Calculated properties

We ran transition-state theory on r2SCAN-D4//PBE0-D3(BJ) on the gas-phase reaction Co(acac)3 + H2 → CoH(acac)2 + Hacac (acac: acetylacetonato) (remark: not checked against measurements; oxidative addition wasn't searched) and found that its log10 k<sub>eff</sub> (s⁻¹) per molecule at 100 Pa co-reactant pressure and 200 °C is -13.5, its log10 k<sub>eff</sub> (s⁻¹) per molecule at 100 Pa co-reactant pressure and 300 °C is -10.1 and its log10 k<sub>eff</sub> (s⁻¹) per molecule at 100 Pa co-reactant pressure and 400 °C is -7.7. We ran harmonic transition-state theory on r2SCAN+rVV10//rev-vdW-DF2 on the reaction Mo(NH3)(PF3)* → Mo(PF3)* + NH3* on Mo/N-terminated β-Mo2N(001) (remark: the same calculation in rev-vdW-DF2 missed its lab check on barriers) and found that its log10 of the rate constant of the forward reaction in s⁻¹ at 200 °C is 7.6, its log10 of the rate constant of the forward reaction in s⁻¹ at 300 °C is 8.5 and its log10 of the rate constant of the forward reaction in s⁻¹ at 400 °C is 9.1. When Cd<sub>C</sub> in cubic C in #227 (defect charge +1, spin moment 3 μ<sub>B</sub>, concentration 1·10²⁰ cm⁻³, neglecting scattering by free electrons and holes) is calculated with r2SCAN + T-matrix and Boltzmann transport (remark: this method missed its lab check on dopants that give free carriers; leaves out scattering by the defect's spin or reorientation), the average phonon-defect scattering rate at 4 THz is 22 ns⁻¹, the average phonon-defect scattering rate at 6 THz is 260 ns⁻¹, the average phonon-defect scattering rate at 8 THz is 43 ns⁻¹, the average phonon-defect scattering rate at 12 THz is 50 ns⁻¹, the average phonon-defect scattering rate at 16 THz is 110 ns⁻¹ and the average phonon-defect scattering rate at 24 THz is 120 ns⁻¹. When [Zn(C<sub>10</sub>H<sub>12</sub>N<sub>2</sub>O<sub>8</sub>)]2- (solvent: water) (distorted octahedral, singlet, ligand bound by 2 amine N and 4 carboxyl O; ligand, in any protonation state: ethylenediaminetetraacetate) is calculated with B3LYP-D4/C-PCM with no outer waters, the vibrational ZPE is 622.3 kJ/mol and the coordination number of the Zn center is 6. We ran transition-state theory on optB88-vdW//r2SCAN+rVV10 on RuO4 adsorbed on a full inhibitor layer of methanethiol (bound by MeSH → CH3S* + ½ H2; 6.3 per nm²), less one molecule per cell, on Ru(0001) (clean surface) (1.57 nm² slab cell, gas phase at 10 Pa) (remark: not checked against measurements; the inhibitors move aside, over an unknown barrier; with estimated vibrations) and found that its log10(θ) at adsorption-desorption equilibrium for the intact molecule, 250 °C, reactions ignored is 0.0. When the recoil ejection of SiF2 from the surface of surface obtained by adding 5.1 HF units per nm² to clean Si(100) with p(2×2) dimer buckling (center-of-mass impulse on SiF<sub>2</sub> along the outward normal, with its Si atom 1.37 Å below the highest atom and 2 Si-Si bonds to the substrate, cell area 1.18 nm², T = 0 K) is calculated with HSE06 on r2SCAN geometries (remark: the same calculation in r2SCAN missed its lab check on differences between elements' cohesive energies), the frozen-geometry removal energy E<sub>rem</sub> of neutral SiF<sub>2</sub> is 3.52 eV. We ran PW6B95-D3(BJ)//ωB97X-D3(BJ) on the gas-phase protolysis In(CH3)3 + N2H4 → In(NH2NH)(CH3)2 + CH4 (remark: the same calculation in ωB97M-V missed its lab check on activation energies) and found that its H(TS) − H(separated reactants) at 298 K on the singlet (S = 0) surface is 70.5 kJ/mol. We ran RPBE//rev-vdW-DF2 on *Al(CH<sub>3</sub>CH(CH<sub>2</sub>)CH<sub>3</sub>)3Cl → *Al(CH<sub>3</sub>CH(CH<sub>2</sub>)CH<sub>3</sub>)2Cl + *CH<sub>3</sub>CH(CH<sub>2</sub>)CH<sub>3</sub> on Al<sub>3</sub>Ti(110) (Al-terminated) (remark: no saddle, as the path falls straight to the products) and found that its energy barrier of the proposed pathway from the adsorbed reactant is 0.40 eV. When the reaction Co(iPr-amd)2* → Co(CH3CH(CH2)NC(CH3)NCH(CH3)CH3)(iPr-amd)* + H* on Co/Si-terminated CoSi(100) (iPr-amd: N,N'-diisopropylacetamidinate) is calculated with harmonic transition-state theory on RPBE//rev-vdW-DF2 (remark: close to its periodic image, so may depend on the cell's size; may be bound too weakly, as this method favours another spin; the barrier may be too low, as DFT didn't follow the whole path), the log10 of the rate constant of the forward reaction in s⁻¹ at 200 °C is 6.6, the log10 of the rate constant of the forward reaction in s⁻¹ at 300 °C is 7.6 and the log10 of the rate constant of the forward reaction in s⁻¹ at 400 °C is 8.2. When the reaction Mo(CO)6 → Mo(CO)5* + CO at a full inhibitor layer of (dimethylamino)trimethylsilane (bound by SiMe3(NMe2) + H* → SiC3H9* + C2H7N; 2.8 per nm²), less one molecule per cell, on amorphous SiO<sub>2</sub> with 4.1×10¹⁴ OH/cm² (1.45 nm² slab cell, gas phase at 10 Pa) is calculated with transition-state theory on rev-vdW-DF2//r2SCAN+rVV10 (remark: not checked against measurements; one patch of a glass that a learned potential made; the slab has a lower form; with estimated vibrations), the log10 of the site-normalized net reaction rate in s⁻¹ at 150 °C, with competing channels neglected is -12.0, the log10 of the site-normalized net reaction rate in s⁻¹ at 250 °C, with competing channels neglected is -9.6 and the log10 of the site-normalized net reaction rate in s⁻¹ at 350 °C, with competing channels neglected is -8.0. When the rupture of the Si–Br bond in SiH<sub>3</sub>-Br by hydrolysis in aqueous medium with HF as promoter (explicit solvation by 3 further H2O, 1 mol dm⁻³ etchant, by an associative mechanism) is calculated with r2SCAN-D4/SMD//B3LYP-D4 (remark: this method missed its lab check; no saddle was found, so a constrained structure stands in for it), the Gibbs energy of activation Δ‡G for TS1 measured from the isolated reactants (formation of the Si-O bond, 25 °C) is 29.3 kJ/mol. When intact adsorbed ClF3 on 0.25 ML O(fcc)/Ir(111)-(2×2) (surface coverage 0.98 nm⁻²) is calculated with r2SCAN on r2SCAN+rVV10 geometries (remark: partly dissociated, with a bond stretched by over 18%; at best metastable, as a reacted form is lower), the Φ (with adsorbate) is 5.99 eV. We ran r2SCAN+rVV10 on a rearranged NH<sub>2</sub>- and NH-terminated amorphous Si<sub>3</sub>N<sub>4</sub> surface at an adsorbed HCl coverage of 6.9 nm⁻² (surface unit cell of 1.16 nm²) (remark: a rebuilt layer, which a real surface needn't reach; from a provisional projection; one patch of a glass that a learned potential made) and found that its ⟨ICOHP⟩ of intact N–Si back bonds, before modification, surface N sites taking up 2 added H is -7.53 eV and its final-state average ICOHP of the unbroken back bonds to Si of surface N atoms having 2 added H neighbors is -6.26 eV. When a brookite TiO<sub>2</sub> supercell of 8 formula units with 1 Ti replaced by Sr and 1 O removed (lowest-energy config. found, stress σ = 0, s.g. P1) is calculated with HSE06 on r2SCAN+rVV10 geometries (remark: not checked against measurements; the brookite cell is partly reconstructed; the brookite cell's phonons weren't tested), the theoretical E<sub>g</sub> is 4.27 eV. We ran r²SCAN on an O atom (bonded to 1 In, 1 Ga and 2 Zn; 3.32 Å from the defect) at an O vacancy (charge 0; the missing O was bonded to 3 In and 1 Zn; nearest metals Zn at 1.7 Å, In at 2.1 Å, In at 2.1 Å, In at 2.6 Å and In at 3.5 Å) in amorphous InGaZnO_x (In/Ga/Zn molar ratio 2/1/1) (remark: not checked against measurements; a learned potential made the glass; with the core hole its sign may differ) and found that its initial-state oxygen 1s core-electron binding energy minus its mean value in the film without defects is 0.34 eV and its initial-state ΔBE(O 1s) vs. the same atom without the defect is 0.00 eV. When P<sub>Mg</sub> in MgO (+1 charge state, 1 × 10²⁰ defects per cm³, excluding phonon scattering by free carriers) is calculated with HSE06 (partly with r2SCAN force constants) + T-matrix and Boltzmann transport (remark: the same calculation in r2SCAN missed its lab check on dopants that give free carriers; the defect's scattering is probably a little low), the lattice thermal conductivity (LTC) at T = 200 K is 60.1 W/m·K, the lattice thermal conductivity (LTC) at T = 400 K is 30.9 W/m·K and the lattice thermal conductivity (LTC) at T = 600 K is 20.7 W/m·K. We ran r2SCAN+rVV10//rev-vdW-DF2 on decomposition of adsorbed CCN to adsorbed CN and adsorbed atomic carbon on Al-terminated RuAl(100) (remark: the same calculation in rev-vdW-DF2 missed its lab check) and found that its activation energy from the adsorbed reactant is 2.00 eV. When Vac<sub>C</sub>-P<sub>Si</sub> in 3C-SiC in #216 (lowest formation energy configuration for each q) is calculated with HSE06 (remark: not checked against measurements), the minimum eigenvalue of the elastic dipole tensor P(q = +1), electron chemical potential at the VBM (positive for a defect that expands the host) is -12.5 eV, the middle principal elastic dipole moment at charge +1, Fermi level at VBM (sign convention: positive expands the crystal) is -12.5 eV and the largest principal value of the elastic dipole tensor in charge state +1 with the Fermi level at the VBM (positive for lattice expansion) is 14.5 eV. We ran transition-state theory on ωB97M-V//PBE0-D3(BJ) on the gas-phase reaction GaMe2(OiPr) → GaMe2(OH) + propene (remark: not checked against measurements) and found that its decadic logarithm of k∞ in s⁻¹ at a temperature of 200 °C is -15.3, its decadic logarithm of k∞ in s⁻¹ at a temperature of 300 °C is -10.2 and its decadic logarithm of k∞ in s⁻¹ at a temperature of 400 °C is -6.6. We ran r2SCAN+rVV10 on Hf<sub>0.5</sub>Zr<sub>0.5</sub>O<sub>2</sub> in the polar orthorhombic phase (space group Pca2_1, No. 29) with uncompensated V_O on 1.56% of O sites (relaxed lattice parameters and positions (zero stress), one Hf<sub>16</sub>Zr<sub>16</sub>O<sub>63</sub> SQS, no configurational averaging) and found that its mean atomic charge of Hf from Bader analysis is 2.73 e, its mean atomic charge of Zr from Bader analysis is 2.62 e and its mean atomic charge of O from Bader analysis is -1.36 e. We ran RPBE on r2SCAN+rVV10 geometries on single Y atom on freestanding monolayer 1H-MoS<sub>2</sub> with one Mo and three adjacent S atoms removed from the upper face (remark: not checked against measurements; assumes that the spin changes freely; leaving the opening costs more) and found that its through-sheet diffusion barrier from above, starting at the landing site is 0.66 eV and its permeation barrier through the sheet from the lower side, relative to the adsorption site where the atom lands is 0.54 eV. When the gas-phase dissociative ionization e⁻ + Zn(SiMe3)2 → Zn(SiMe3)⁺ + SiMe3 + 2 e⁻ is calculated with PBE0-D3(BJ)//ωB97X-D3(BJ) (remark: not checked against measurements), the 0 K thermochemical threshold energy is 8.51 eV. When the capture of a free electron by vapor-phase SiH<sub>3</sub>(NiPr<sub>2</sub>) with dissociation to SiH<sub>3</sub>⁻ + NiPr<sub>2</sub> is calculated with ωB97M-V//ωB97X-D3(BJ) (remark: not checked against measurements), the 0 K thermochemical threshold energy is 2.34 eV. When the gas-phase dissociation SiMe4 → SiMe3 + CH3 is calculated with ωB97M-V//ωB97X-D3(BJ) (remark: not checked against measurements), the dissociation energy at 0 K is 4.03 eV.